Simulation summary

HgAlCl4 (P-1, no. 2) by r²SCAN+rVV10 => NN Al–Cl separation 2.13 angstrom, NN Hg–Cl separation 2.54 angstrom
SbPS (P1, no. 1) by r²SCAN+rVV10 => NN P–S separation 2.12 angstrom, first-neighbor distance r(P–P) 2.23 angstrom, NN Sb–S separation 2.46 angstrom
AmPd2Pt3 (P6/mmm) by r²SCAN => first-neighbor distance r(Pt–Pt) 2.67 angstrom, NN Pd–Pt separation 2.70 angstrom, NN Am–Pd separation 3.09 angstrom
Cu5V2O10 (P21/c, no. 14) by r²SCAN => NN V–O separation 1.65 angstrom, NN Cu–O separation 1.88 angstrom
BaCu(PO4)F (P212121) by r²SCAN => NN P–O separation 1.53 angstrom, NN Cu–F separation 1.93 angstrom, NN Cu–O separation 1.93 angstrom, NN Ba–F separation 2.64 angstrom
PuMg3Rh4 (P4/mmm) by r²SCAN => NN Mg–Rh separation 2.74 angstrom, NN Pu–Rh separation 2.77 angstrom
Sr4PdO6 (R-3c, no. 167) by r²SCAN => NN Pd–O separation 2.06 angstrom, NN Sr–O separation 2.46 angstrom
LiPdPaS3 (Cmcm) by r²SCAN+rVV10 => NN Pd–S separation 2.38 angstrom, NN Li–S separation 2.66 angstrom, NN Pa–S separation 2.68 angstrom
NiMn2O6 (P-31m) by r²SCAN => NN Mn–O separation 1.86 angstrom, NN Ni–O separation 1.99 angstrom
Sc3MgRu2 (P4/mmm, no. 123) by r²SCAN => NN Sc–Ru separation 2.70 angstrom, first-neighbor distance r(Mg–Mg) 3.24 angstrom
AgPdCl4 (P-1) by r²SCAN+rVV10 => NN Pd–Cl separation 2.30 angstrom, NN Ag–Cl separation 2.45 angstrom
Bi3IrO7 (Cmcm, no. 63) by r²SCAN => NN Ir–O separation 1.98 angstrom, NN Bi–O separation 2.26 angstrom